Computed values

SrGe₂I₃Br₃ (Cm)
functional: r²SCAN+rVV10
ΔEf: -1.2 eV per atom

TaZr₂Se₅Te (Cm), nanosheet, 1L nanosheet
functional: rVV10
DOS near EF (about ±0.2 eV): 0.430 states/eV per atom

In₆AsSb₅ (P4mm), Sn_In (next to 2 In and 8 Sb), sublattice concentration 1/12
functional: PBEsol
remark: doubtful
ΔE_sub: 0.0 eV

Rh₇ScCa₂P₃ (I-4m2), Ti_Ca, sublattice concentration 1/4
functional: PET-MAD-S 1.6 (machine-learned potential)
ΔE_sub: 0.9 eV

V₂Pd₃S₈ (P-3m1)
functional: rVV10
incompressibility: 19 GPa

W₂V₂TaSi₁₀ (I4/mmm), Mo_W, dopant: Mo, 25%
functional: rMS-RPBEl
DOS near EF (about ±0.4 eV): 0.285 states/eV per atom

Ag₃K₃Sb₂ (R-3m), Kᵢ⁰, 32-atom supercell, referenced to the pure elements
functional: r²SCAN+rVV10
formation energy: 1.0 eV

HgCdMgS₃(010) surface (Imm2), slab thickness = 6.2 Å
functional: MS-PBEl
remark: doubtful: it includes the strain energy of another functional's geometry
surface energy γ: 0.4 J m-2